First-principles data

1. RuYCa$_{2}$O$_{6}$ in #7: HSE calculated energy band gap 2.89 eV
2. SnLiP in #186: HSE calculated energy band gap 0.94 eV
3. ScTe5 in P21/c: r²SCAN calculated energy band gap 0.58 eV
4. Mo$_{2}$Zn$_{3}$O$_{9}$ in #11: HSEsol calculated energy band gap 4.67 eV